Calculated properties

Q: What does DD-r²SCAN give for platinum at a substitutional site neighboring interstitial fluorine in diamond cubic elemental silicon [No. 227] (spin state with total moment 0 μB for defect charge +1 and 1 μB for defect charge 0, metastable form of the defect at charge +1) (remark: from an extrapolated curve; such barriers missed their lab check, and real ones can be far lower)?
A: The classical electron-capture energy barrier from the crossing of the configuration-coordinate curves, initial charge +1 is 0.60 eV.

Q: What does DD-r²SCAN give for tin at the aluminum position in α-aluminium oxide [No. 167] (N↑ − N↓ equivalent to 1 μB at q = 0 and 0 μB at q = -1) (remark: one charge is never the lowest (negative U); such barriers missed their lab check, and real ones can be far lower)?
A: The classical electron-capture energy barrier from the crossing of the configuration-coordinate curves, initial charge 0 is 0.37 eV and the Marcus barrier for electron capture in charge state 0 is 0.36 eV.

Task: estimate the HISS result for carbon at the oxygen position neighboring lanthanum at the hafnium position in monoclinic hafnium dioxide [No. 14] (O sublattice position coordinated by 3 Hf atoms, mean separation 2.08 Å, total spin magnetization 2 μB (charge state +1), 1 μB (charge state 0), metastable state of the 0 defect) (remark: it has rearranged away from the named sites; one charge is never the lowest (negative U); the host also self-traps holes; such barriers missed their lab check, and real ones can be far lower).
Answer: classical activation energy for hole capture at charge 0, from the CC diagram 1.12 eV and hole capture barrier from Marcus theory (initial charge state 0) 1.21 eV

Task: estimate the DD-r²SCAN result for calcium at the aluminum position neighboring the nitrogen vacancy in wurtzite aluminium nitride [No. 186] (N↑ − N↓ equivalent to 1 μB at q = -1 and 0 μB at q = -2) (remark: a lower electronic state was found; such barriers missed their lab check, and real ones can be far lower).
Answer: classical electron-capture energy barrier from the crossing of the configuration-coordinate curves, initial charge -1 0.00 eV and Marcus barrier for electron capture in charge state -1 0.00 eV